{"formula": "Au3TaSe4", "sg": "P-43m", "case": "V substituting for Ta, 1 in 4", "xc": "r²SCAN", "cell length a [angstrom]": 6.061, "average bond length at the dopant site (4 nearest neighbors) [angstrom]": 2.419, "lattice volume change on a per-atom basis [%]": -0.846}